Calculations on tetragonal Gd2Ag2In in P4/mbm, tetragonal with DFT-r2SCAN (remark: without LO-TO splitting) yield a highest Γ-point phonon frequency of 161 cm^-1.
With EAM (force field), we obtain for monoclinic FePt2Pd6 in C2/m, monoclinic (remark: without LO-TO splitting) a highest Γ-point phonon frequency of 219 cm^-1.
With DFT-PBEsol, we obtain for tetragonal Bi3O4I in P4/mmm, tetragonal (remark: without LO-TO splitting) a highest Γ-point phonon frequency of 479 cm^-1.
Calculations on monoclinic ordered Zn0.25Hg0.75Te0.25Se0.75 in Cm, monoclinic with PET-OMat-S+D3(BJ) (machine-learned potential) (remark: without LO-TO splitting) yield a highest Γ-point phonon frequency of 192 cm^-1.
With PET-MAD-S 1.6 (machine-learned potential), we obtain for trigonal SnZn5Se5Te in P3m1, trigonal (remark: without LO-TO splitting) a highest Γ-point phonon frequency of 239 cm^-1.
Calculations on SnGe4Pb7 in P3m1 with PET-MAD-S 1.6 (machine-learned potential) (remark: without LO-TO splitting) yield a highest Γ-point phonon frequency of 212 cm^-1.
Calculations on monoclinic La2Si2O7 in C2/m, monoclinic with MACE-MPA-0 (machine-learned potential) (remark: without LO-TO splitting) yield a highest Γ-point phonon frequency of 991 cm^-1.
With PET-OMat-S (machine-learned potential), we obtain for monoclinic Bi4SnSe4 in C2/m, monoclinic (remark: without LO-TO splitting) a highest Γ-point phonon frequency of 153 cm^-1.
Calculations on trigonal Co2Al3 in P-3m1, trigonal with PET-OMat-S (machine-learned potential) (remark: without LO-TO splitting) yield a highest Γ-point phonon frequency of 375 cm^-1.
Calculations on orthorhombic Cu2BiBSe4 in Ama2, orthorhombic with PET-OMat-S (machine-learned potential) (remark: without LO-TO splitting) yield a highest Γ-point phonon frequency of 531 cm^-1.
Calculations on rhombohedral InGa3BAs5 in R3m, rhombohedral with PET-MAD-S 1.6 (machine-learned potential) (remark: without LO-TO splitting) yield a highest Γ-point phonon frequency of 622 cm^-1.
Calculations on triclinic C14H14N4O6 in P-1, triclinic (P = 3 GPa) with rVV10 (remark: without LO-TO splitting) yield a highest Γ-point phonon frequency of 3321 cm^-1.